Calculated properties

When a slab cut parallel to the (110) plane of Rb₂TeO₂F₄ (about 10 Å thick ({10-10} on the underlying hexagonal axes), with Tl for the outermost Rb) is calculated with PBEsol, the valence band maximum below the vacuum level is 6.50 eV.